Computed values

| formula | theory | remark | bond dissociation energy at 0 K [eV] |
|---|---|---|---|
| the gas-phase dissociation MnI(CO)2 → Mn(CO)2 + I | ωB97M-V//ωB97X-D3(BJ) | not checked against measurements | 3.24 |
| the gas-phase dissociation LuF2 → LuF + F | B2GP-PLYP-D3(BJ)//ωB97X-D3(BJ) | not checked against measurements | 5.76 |
| gas-phase SeOF<sub>4</sub> fragmenting into SeOF<sub>3</sub> and atomic fluorine | ωB97M-V//ωB97X-D3(BJ) | not checked against measurements | 3.01 |
| gas-phase dissociation Rh(MeCp)2 → Rh(MeCp) + MeCp | B2GP-PLYP-D3(BJ)//ωB97X-D3(BJ) | not checked against measurements | 4.21 |